Calculated properties

| crystal | space group | system | functional | remark | result | experiment |
|---|---|---|---|---|---|---|
| GaBNSb | P3m1, trigonal | at 4.5 GPa | r²SCAN+rVV10 | - | relative change in volume ΔV/V0 -5.003 % | - |
| Pd3Si4 | C2/m | - | DFT-r2SCAN | - | minimum first-shell coordination distance d_min of Pd 2.456 Å; longest Pd–X distance (X = first-shell neighbor) 2.739 Å | - |
| TiMoTaO6 | P-31c, trigonal | -1.5% uniaxial strain along [11-20] | DFT-r2SCAN | - | magnetic moment 0.3 μ_B/atom | - |
| C6H4ClNO | P21 | +2% biaxial strain in the (100) plane | mTASK | doubtful | hole effective mass (harmonic mean over directions) 4.568 m_e | - |
| TaRuNi4 | F-43m, cubic | - | MS-B86bl | - | formation enthalpy -0.2 eV atom⁻¹ | - |
| IrF4 | Fdd2 | at 2.5 GPa | HSE12s | - | maximum local spin moment 0.773 μ_B | - |
| L12 Ni3Al | - | - | DFT-r2SCAN | doubtful: it includes the strain energy of another functional's geometry | formation enthalpy -0.4 eV atom⁻¹ | formation enthalpy = -150.8 kJ/mol, or -0.3907 eV/atom (α') |
| Ti4SnSiC2 | P-6m2, hexagonal | - | DFT (LDA) | - | density of states within about 0.2 eV of the Fermi energy 0.414 states/eV per atom | - |
| InAl2C | R-3m | - | DFT-r2SCAN | - | volume per atom 16 Å³ per atom | - |
| SnSi8C | R3m, rhombohedral | -2.4% uniaxial strain along [11-20], other dimensions held | DFT (LDA) | - | calculated energy band gap 0.0 eV | - |
| CuTi | Pm-3m, cubic | on the lattice of CuZr | DFT (LDA) | without LO-TO splitting | highest phonon wavenumber at q = 0 (without LO–TO splitting) 126 1/cm | - |
| Y3Al3Ta2O14 | C2, monoclinic | - | DFT-r2SCAN | - | volume per atom 14 Å³ per atom | - |
| PtTe2 | P6_3mc, hexagonal | - | SCAN | doubtful: it includes the strain energy of another functional's geometry | energy relative to the 1T phase 10.59 meV atom⁻¹ | - |
| Zn3In3Si2TaO14 | P321, trigonal | - | DFT-PBEsol | - | formation enthalpy -2.0 eV atom⁻¹ | - |
| HgGaSSe | P6_3mc, hexagonal | - | rev-vdW-DF2 | - | density of states within about 0.2 eV of the Fermi energy 0.388 states/eV per atom | - |
| Pd5AuBi4 | Immm | at 2 GPa | BEEF-vdW | - | volume per atom 22 Å³ per atom | - |
| Mn3As2O8 | P-1, triclinic | - | GW (G0W0@HSE06) | not the ground state | calculated energy band gap 4.0 eV | - |
| Cd2Zn2STe3 | R3m, rhombohedral | - | DFT-HSE06 | - | formation enthalpy -0.6 eV atom⁻¹ | - |
| Sc3CuO | Cmcm, orthorhombic | - | OFR2 | - | calculated energy band gap 0.0 eV | - |
| La2NiGa4Ge2 | I4/mmm, tetragonal | - | MACE-MPA-0 (machine-learned potential) | - | lowest Γ-point phonon frequency excluding acoustic modes (imaginary reported as negative) 52.21 1/cm | - |
| Pd2AgS4 | P2/m, monoclinic | - | DFT-r2SCAN | - | average distance from the Pd site to its first coordination shell 2.387 Å | - |
| Mg2Hg2SSe3 | P3m1 | on the lattice of Mg2Cd2SSe3 | DFT-PBEsol | - | bulk modulus 55 GPa | - |
| LaPt | P6_3/mmc, hexagonal | - | DFT-r2SCAN | - | volume per atom 27 Å³ per atom | - |
| LaFe2Ge | P63/mmc | - | MACE-MPA-0 (machine-learned potential) | - | formation enthalpy -0.3 eV atom⁻¹ | - |